DFT results

transition-state theory on rev-vdW-DF2//r²SCAN+rVV10 predicts that the reaction Ru(EtCp)(NC4H4) → Ru(EtCp)* + NC4H4* (Ru(EtCp)(NC4H4) = (ethylcyclopentadienyl)(pyrrolyl)ruthenium) at a full inhibitor layer of acetylacetone (enol) (bound by Hacac → C5H7O2* + ½ H2; 3.4 per nm²) on clean (100) surface of TiN (1.78 nm² cell, gas at 10 Pa) (remark: not checked against measurements; a surface atom is drawn up, over an unknown barrier; from a constrained structure, not a true saddle; its electronic state is in doubt; with estimated vibrations) has a log10(k/s⁻¹) from the adsorbed state at 250 °C of -52.4.
transition-state theory on rev-vdW-DF2//r²SCAN+rVV10 gives the reaction [C4H9S]* + ZnEt2 → Et* + [C4H9S]ZnEt (ZnEt2 = diethylzinc) at a full inhibitor layer of butanethiol (bound by BuSH + OH* → C4H9S* + H2O; 3.3 per nm²) on amorphous HfO2 with 6.7 OH per nm² (1.19 nm² cell, gas at 10 Pa) (remark: not checked against measurements; from a constrained structure, not a true saddle; one patch of a glass that a learned potential made; the constraint may raise the top; with estimated vibrations) a log10(k/s⁻¹) from the adsorbed state at 250 °C of 5.4.
transition-state theory on optB88-vdW//r²SCAN+rVV10 gives the reaction O-[C3H9Si]* + AlHMe2 → O-AlHMe* + [C3H9Si]Me (AlHMe2 = hydridodimethylaluminium) at a full inhibitor layer of (dimethylamino)trimethylsilane (bound by SiMe3(NMe2) + H* → SiC3H9* + C2H7N; 2.8 per nm²), less one molecule per cell, on non-crystalline SiO₂ with 4.1 surface OH groups per square nanometer (1.45 nm² cell, gas at 10 Pa) (remark: not checked against measurements; one patch of a glass that a learned potential made; the slab has a lower form; with estimated vibrations) a log10(k/s⁻¹) from the adsorbed state at 250 °C of -3.2.
transition-state theory on rev-vdW-DF2//r²SCAN+rVV10 gives the reaction N-H* + Hf(NMe2)4 → N-Hf(NMe2)3* + HNMe2 (Hf(NMe2)4 = tetrakis(dimethylamido)hafnium) at a full inhibitor layer of 1,2-ethanedithiol (bound by ethanedithiol + NH2* → C2H5S2* + NH3; 3.4 per nm²) on a-Si₃N₄ with an areal density of 4.3 per nm² for NH₂ and 4.3 per nm² for NH (1.16 nm² cell, gas at 10 Pa) (remark: not checked against measurements; an unconfirmed saddle; its edge-sharing tetrahedra may be unusually reactive; one patch of a glass that a learned potential made; the reference layer relaxed to a lower form; the slab has a lower form; with estimated vibrations) a log10(k/s⁻¹) from the adsorbed state at 250 °C of -12.0.
transition-state theory on rev-vdW-DF2//r²SCAN+rVV10 predicts that the reaction [C8H17S]* + RuO4 → [C8H17S]ORuO3* at a full inhibitor layer of 1-octanethiol (bound by OctSH → C8H17S* + ½ H2; 6.1 per nm²) on bare Cu(111) (1.48 nm² cell, gas at 10 Pa) (remark: not checked against measurements; from a constrained structure, not a true saddle; the top may be a constrained point on the way into the layer; with estimated vibrations) has a log10(k/s⁻¹) from the adsorbed state at 250 °C of -12.1.
transition-state theory on r²SCAN+rVV10 gives the reaction HfCp(NMe2)3 → Hf(C5H5)(NMe2)2* + NMe2* (HfCp(NMe2)3 = (cyclopentadienyl)tris(dimethylamido)hafnium) at a full inhibitor layer of octylphosphonic acid (bound by OctPO3H2 → PC8H18O3* + ½ H2; 5.4 per nm²) on bare W(110) (1.48 nm² cell, gas at 10 Pa) (remark: not checked against measurements; a structure isn't fully relaxed; a surface atom is drawn up, over an unknown barrier; from a constrained structure, not a true saddle; its electronic state is in doubt; with estimated vibrations) a log10(k/s⁻¹) from the adsorbed state at 250 °C of -125.6.
transition-state theory on optB88-vdW//r²SCAN+rVV10 predicts that the reaction [C2H2O2]H* + RuO4 → [C2H2O2]ORuO2(OH)* at a full inhibitor layer of acetic acid (bound by AcOH → C2H3O2* + ½ H2; 7.6 per nm²) on bare Ru(0001) slab (1.57 nm² cell, gas at 10 Pa) (remark: not checked against measurements; each molecule is taken to wait as the bound ion; from a constrained structure, not a true saddle; the adsorbed precursor is ionized, so this holds only at about one per cell; with estimated vibrations) has a log10(k/s⁻¹) from the adsorbed state at 250 °C of -1.9 and a log10 of the site-normalized forward reaction rate in s⁻¹ at 250 °C, treating the reaction as irreversible of -2.9.
transition-state theory on optB88-vdW//r²SCAN+rVV10 gives the reaction O-[C4H12NSi]* + HfCl4 → O-HfCl3* + [C4H12NSi]Cl at a full inhibitor layer of bis(dimethylamino)dimethylsilane (bound by SiMe2(NMe2)2 + H* → SiC4H12N* + C2H7N; 2.0 per nm²) on amorphous MoO₃ with an OH density of 4.1 nm⁻², as a model of native Mo oxide (1.46 nm² cell, gas at 10 Pa) (remark: not checked against measurements; an unconfirmed saddle; one patch of a glass that a learned potential made; with estimated vibrations) a log10(k/s⁻¹) from the adsorbed state at 250 °C of 2.3.